Calculations on crystalline Zr3ScN4 on amorphous ZrO2 with 4.5 O/nm² between them with r²SCAN with HSE06 band edges (remark: a learned potential made the glass; doubtful) yield a hole barrier of 3.778 eV.

Calculations on hafnium substituted for germanium or silicon at the interface between SiO2 and the Si0.75Ge0.25(001) substrate (1.66×10¹⁴ per cm²) with DFT-HSE06 (remark: a lone dopant may differ; an idealized interface; this method failed its lab check) yield a segregation energy (from the interior of Si0.75Ge0.25) of -3.61 eV and a potential step from the dopant (rise of SiO2's bands against Si0.75Ge0.25's) of -0.03 eV.

Calculations on orthorhombic Ir3Si4(100) covered by hexagonal Cr2AlC(0001) with r²SCAN+rVV10 yield a work of separation of 4.29 J/m², a shortest distance across of 2.21 Å and a contact potential of -0.17 eV.

Calculations on WGe2 on 4H-SiC(0001) with r²SCAN with HSE06 band edges (remark: this method failed its lab check) yield an electron barrier of 1.56 eV and a hole barrier of 1.58 eV.

Calculations on orthorhombic BaH2(100) covered by orthorhombic Ta3S2(010) with r²SCAN+rVV10 yield a shortest distance across of 1.81 Å and an interface dipole of 0.55 eV.

Calculations on orthorhombic Pd7Se4(110) covered by hexagonal TaB2(0001) with r²SCAN+rVV10 yield a work of separation of 3.88 J/m², a shortest distance across of 2.52 Å and a contact potential of -0.41 eV.

With r²SCAN+rVV10 with HSE06 band edges, we obtain for the GaS/WTeS vdW heterojunction an electron barrier from the lower sheet into the upper of 0.853 eV.

With HSE06 with r²SCAN's spin-orbit shift, we obtain for the PdS2/PtTe2 vdW heterojunction a calculated lower sheet's gap of 0.646 eV and a calculated upper sheet's gap of 2.214 eV.

With r²SCAN+rVV10, we obtain for Ni(001) in contact with molybdenum disilicide-structured MoSi2(101) a spacing of 1.38 Å.

Calculations on the a-ZrO2/crystalline NiRu interface with DFT-r2SCAN (remark: a learned potential made the glass; this method failed its lab check) yield an effective work function of 4.378 eV.

Calculations on cubic RuS2(100) covered by cubic ScPt(111) with r²SCAN+rVV10 yield a shortest distance across of 2.34 Å and an interface dipole of -1.89 eV.

Calculations on Y3Ge5 on top of GaN(10-10) with DFT-r2SCAN yield an interface energy of 0.43 J/m².

With r²SCAN+rVV10 with HSE06 band edges, we obtain for tetragonal AgAuF4(101) on trigonal Se(10-10) a valence offset (film less substrate) of -1.68 eV and a conduction offset (film less substrate) of -0.96 eV.

With r²SCAN+rVV10 with HSE06 band edges, we obtain for hexagonal CaIn2P2(0001) on cubic ThO2(111) a valence offset (film less substrate) of 2.91 eV and a conduction offset (film less substrate) of -1.98 eV.

With DFT-r2SCAN, we obtain for Mg2Au on top of Si(100) an interface energy of 0.86 J/m².

Calculations on Ru2Si on top of AlP(110) with DFT-r2SCAN yield an interface energy of 0.42 J/m².

With DFT-HSE06, we obtain for Al substituting for Si at the interface between GaP and the Si(001) substrate (1.69×10¹⁴ per cm²) a segregation energy (from the interior of Si) of -1.12 eV.

Calculations on a hexagonal TaSi2(10-10) contact on orthorhombic Ba2ZnAs2(010) with r²SCAN+rVV10 with HSE06 band edges (remark: this method failed a lab check: a barrier's change between two metals on one substrate) yield an electron barrier of 0.12 eV and a hole barrier of 1.00 eV.

With DFT-r2SCAN, we obtain for the a-HfO2/crystalline ScZrN2 interface, interfacial oxygen 2 nm⁻² (remark: a learned potential made the glass) a work function of the parted electrode of 4.908 eV and a unrelaxed work of separation of 4.515 J/m².

With HSE06 with spin–orbit coupling, we obtain for In0.4375Ga0.5625Sb/InAs0.375Sb0.625 on InAs0.375Sb0.625(001) (remark: a layer has next to no gap) an electron barrier from the first layer into the second of -0.295 eV, a hole barrier from the first layer into the second of 0.161 eV, a calculated first layer's gap of 0.108 eV and a calculated second layer's gap of -0.027 eV.

As measured, TiN on Ge has a Schottky barrier for electrons of 0.18 eV (n-type, sputtered, annealed at 350 C, 1 nm Ti-Ge-N interlayer) and a Schottky barrier for holes of 0.5 eV (p-type, sputtered, annealed at 350 C, 1 nm Ti-Ge-N interlayer). With r²SCAN with HSE06 band edges, we obtain for TiN on top of Ge(100) (remark: this method failed its lab check) an electron barrier of 0.79 eV and a hole barrier of -0.13 eV.

Calculations on Ru(0001) on PdCoO2(01−12) (delafossite structure) with r²SCAN+rVV10 yield a work of separation of 2.72 J/m², a work of adhesion (at most twice the metal's surface energy) of 2.72 J/m², a contact angle of 99 degrees and a spacing of 1.90 Å.

With r²SCAN+rVV10, we obtain for NiAl(110) on Sr-ended SrZrO3(101) (orthorhombic perovskite structure) a spacing of 2.39 Å.

Calculations on IrTe2 on top of GaN(0001) with r²SCAN with HSE06 band edges (remark: this method failed its lab check) yield an electron barrier of 0.90 eV and a hole barrier of 2.25 eV.

Calculations on orthorhombic Ca2Sn(100) covered by cubic TiW(100) [bcc (100)] with r²SCAN+rVV10 (remark: this method failed a lab check: work of separation) yield a work of separation of 1.64 J/m².

With r²SCAN+rVV10, we obtain for tetragonal CuGaSe2(101) covered by tetragonal AgInS2(101), lattice match 2 a work of separation of 1.38 J/m², a shortest distance across of 2.26 Å and an interface dipole of 0.19 eV.

Calculations on the a-SiO2/Mg3Zr interface with r²SCAN with HSE06 band edges (remark: a learned potential made the glass; doubtful) yield a hole barrier of 5.888 eV.

Calculations on cubic ZnGa2O4(111) covered by orthorhombic MgNb2O6(100) with r²SCAN+rVV10 yield a work of separation of 2.91 J/m², a shortest distance across of 1.90 Å and an interface dipole of -1.34 eV.

With r²SCAN+rVV10, we obtain for cubic NdPt2(110) covered by cubic HoMg(110) a work of separation of 3.28 J/m², a shortest distance across of 2.58 Å and a contact potential of 0.03 eV.

Calculations on VPd2 on top of 3C-SiC(100) with DFT-r2SCAN yield an interface energy of 1.15 J/m².

Calculations on the interface of AlP with Al0.5Ga0.5As0.25P0.75, (001) orientation, at the in-plane lattice constant of GaP with HSE06 with spin–orbit coupling yield an electron barrier from the first layer into the second of 0.304 eV, a hole barrier from the first layer into the second of -0.525 eV, a calculated first layer's gap of 2.204 eV and a calculated second layer's gap of 1.983 eV.

With DFT-r2SCAN, we obtain for HfZn2 on Si(001) an interface energy of 0.36 J/m².